AlY3La4O12 [P-1, no. 2], -1.2% biaxial strain in the (100) plane by r2SCAN → cell volume per atom 14.1 A^3/atom
AlCo5 [P-62m, no. 189], -1% biaxial strain in the (0001) plane by PET-OMat-S (machine-learned potential) → cell volume per atom 11.0 A^3/atom
Al6MnSr [P4/mmm, no. 123] by r2SCAN → cell volume per atom 20.1 A^3/atom
Al3Co [P63/mmc, no. 194], +0.75% uniaxial strain along [0001] by MEAM (force field) → cell volume per atom 14.6 A^3/atom
In2BiSb [P21/m], -0.75% biaxial strain in the (100) plane by r2SCAN (remark: doubtful: it relaxed to a cell whose proportions differ from the given one's by over 8%) → cell volume per atom 30.9 A^3/atom
RhPd3La4 [P-1, no. 2], +2% biaxial strain in the (001) plane by MACE-MPA-0 (machine-learned potential) → cell volume per atom 26.0 A^3/atom
Pt2Cu2Mn [R-3m] by r2SCAN+rVV10 (remark: not the ground state) → cell volume per atom 13.7 A^3/atom
In2CuV [P4/mmm, no. 123] by N12 → cell volume per atom 16.7 A^3/atom